Calculated properties

* CO2Sn2, 2D sheet: GGA-PBE CBM depth below vacuum 6.1 eV